{"compound": "Sn₃S₄Se₂", "system": "P atom occupying a S lattice site (site 2 of 4) in a sheet, 1 in 12", "method": "PBE", "remark": "doubtful: it includes the strain energy of another functional's geometry", "substitutional energy [eV]": 2.00}
{"compound": "ScAlO3", "space_group": "R3", "system": "Mn substituting for Sc (site 2 of 2), 1 in 8", "method": "PBEsol", "substitutional energy [eV]": 5.07}